Calculated properties

DFT-LDA predicts that the (0001) surface of β-Ge3N4 [P63/m] (7.8 Å film) has an EA of 5.48 eV.
DFT-LDA predicts that a sheet of ScGe2SbS5 [P3m1] (number of layers: 1) (remark: doubtful) has an EA of 5.78 eV.
GGA-PBEsol gives the Al2PAs (11-20) surface [R3m] (7.9 Å thin film) an EA of 4.41 eV.
HSE06@PBE gives the (11-20) surface plane of cesium potassium bromide CsKBr2 [R-3m] (7.4 Å thin film) an EA of 1.49 eV.